Calculated properties

cubic BaFeO₃ (#221), -1.2% uniaxial strain along [001] / DFT (LDA) / N(E) within ~0.2 eV of E_F: 0.232 states/eV per atom / spin polarization around the Fermi energy: -19.68 % / largest local magnetic moment (spin contribution): 2.843 μ_B
Ge2 O8 Si1 Sn1 (#47), +2% uniaxial strain along [001] / DFT-r2SCAN / mean atomic volume: 10 Å³ per atom
Ni1 Si2 V2 Zr1 (#166) / optB88-vdW / N(E) within ~0.2 eV of E_F: 1.031 states/eV per atom
Sb2 U1 (#129) / rMS-RPBEl / net spin moment: 0.0 μB/atom
As1 La4 S1 Se2 (#69) / DFT-r2SCAN / density: 6.083 g cm⁻³ / avg. NN distance r_NN: 3.003 angstrom / lattice constant a: 8.606 angstrom / length of lattice vector b: 12.14 angstrom / lattice parameter c: 17.15 angstrom / mean bond length between the As site and its 6 nearest neighbours: 3.014 angstrom
C1 Ge6 Si3 (#160), +2.4% biaxial strain in the (0001) plane, other dimensions held / PET-MAD-S 1.6 (machine-learned potential) / elastic strain energy: 13.73 meV atom⁻¹ / avg. in-plane stress (+ = tension): 4.355 GPa
Sr3Al2Sn4 (C2/m) / DFT-PBEsol / heat of formation: -0.5 eV atom⁻¹
NiAuCu2In8 (I4/mmm) / DFT-HSE06 / mean atomic volume: 21 Å³ per atom